crystal & theory & remark & thermodynamic threshold (T = 0 K) [eV] \\
\hline
the gas-phase dissociative electron attachment e⁻ + NbCl4(OtBu) → NbCl3(OtBu)⁻ + Cl & B2GP-PLYP-D3(BJ)//ωB97X-D3(BJ) & not checked against measurements & 1.64 \\